Calculations on Br substituting for Te in kotulskite (PdTe) [P63/mmc] (1 in 16) with SCAN+rVV10 yield a D(E) averaged from about 0.4 eV below to about 0.4 eV above E<sub>F</sub> of 0.512 states/eV per atom.
With r2SCAN+rVV10, we obtain for Ti3Pd5 [P4/mmm] a D(E) averaged from about 0.4 eV below to about 0.4 eV above E<sub>F</sub> of 0.689 states/eV per atom.
With optB88-vdW, we obtain for Cd<sub>Ga</sub> in Hf<sub>6</sub>RuGa<sub>2</sub> [No. 189] (1 out of 6) a D(E) averaged from about 0.4 eV below to about 0.4 eV above E<sub>F</sub> of 1.033 states/eV per atom.
With LDA, we obtain for Vac<sub>Zr</sub><sup>0</sup> in BaZrP<sub>2</sub> [No. 166] (calculated in a cell of 28 atoms) (remark: doubtful: the average over energy may be far from the value at the Fermi level itself, and can even change the other way) a D(E) averaged from about 0.4 eV below to about 0.4 eV above E<sub>F</sub> of 0.514 states/eV per atom.
With PBEsol, we obtain for TaRh<sub>2</sub>Al [No. 139] a D(E) averaged from about 0.4 eV below to about 0.4 eV above E<sub>F</sub> of 0.464 states/eV per atom.
With PBEsol, we obtain for Na<sub>Nb</sub> in Nb<sub>4</sub>N<sub>5</sub> [No. 87] (6.25% Na doping) a D(E) averaged from about 0.4 eV below to about 0.4 eV above E<sub>F</sub> of 0.217 states/eV per atom.
Calculations on Co<sub>Ir</sub><sup>0</sup> in TiIrCo<sub>2</sub> [No. 123] (calculated in a cell of 32 atoms) with r2SCAN (remark: doubtful: the cells may be in different spin or electronic states, so their differences needn't come from the stated change) yield a D(E) averaged from about 0.4 eV below to about 0.4 eV above E<sub>F</sub> of 0.730 states/eV per atom, a spin polarisation of the electronic states near the Fermi level of -69.24 %, a cell spin magnetic moment of 21.35 Bohr magnetons and a largest local spin magnetic moment μ<sub>spin</sub> of 1.551 Bohr magnetons.
Calculations on O<sub>N</sub> (site 2 of 3) in Ti<sub>7</sub>C<sub>2</sub>N<sub>5</sub> [No. 166] (6.67% O doping) with HSE06 yield a D(E) averaged from about 0.4 eV below to about 0.4 eV above E<sub>F</sub> of 0.242 states/eV per atom.
With vdW-DF3-opt1, we obtain for Sb<sub>Sn</sub> (site 2 of 3) in La<sub>2</sub>PdCu<sub>3</sub>Sn<sub>4</sub> [No. 21] (1 out of 12) a D(E) averaged from about 0.4 eV below to about 0.4 eV above E<sub>F</sub> of 0.436 states/eV per atom.
With r2SCAN, we obtain for Sr<sub>i</sub><sup>0</sup> in SrPtAl<sub>6</sub> [No. 123] (calculated in a cell of 32 atoms) a D(E) averaged from about 0.4 eV below to about 0.4 eV above E<sub>F</sub> of 0.261 states/eV per atom.
Calculations on Se<sub>Te</sub> in La<sub>5</sub>InTe<sub>4</sub> [No. 87] (1 out of 16) with r2SCAN+SOC yield a D(E) averaged from about 0.4 eV below to about 0.4 eV above E<sub>F</sub> of 0.486 states/eV per atom.
With r2SCAN+rVV10, we obtain for Ge<sub>As</sub> in MnPd<sub>5</sub>As [No. 123] (1 out of 4) a D(E) averaged from about 0.4 eV below to about 0.4 eV above E<sub>F</sub> of 0.330 states/eV per atom, a spin polarisation of the electronic states near the Fermi level of 21.86 %, a cell spin magnetic moment of 17.98 Bohr magnetons and a largest local spin magnetic moment μ<sub>spin</sub> of 4.306 Bohr magnetons.